Simulation summary

Br4NaTl3 (space group #65), neutral sodium vacancy, 32-atom cell by PBEsol => theoretical widest gap near the Fermi level 1.836 eV, theoretical gap between filled and empty levels 0.000 eV
Cl6Fr2Pt (space group #225), iodine atom occupying a chlorine lattice site, 1 in 24 by TASK => theoretical widest gap near the Fermi level 2.076 eV, theoretical gap between filled and empty levels 2.076 eV
GeN4SnZn2 (space group #82), aluminum atom occupying a zinc lattice site (site 1 of 2), 1 in 8 by HSE06 => theoretical widest gap near the Fermi level 1.833 eV, theoretical gap between filled and empty levels 0.000 eV
O5SiW (space group #15), gallium atom occupying a silicon lattice site, 1 in 4 by PBEsol => theoretical widest gap near the Fermi level 2.604 eV, theoretical gap between filled and empty levels 0.000 eV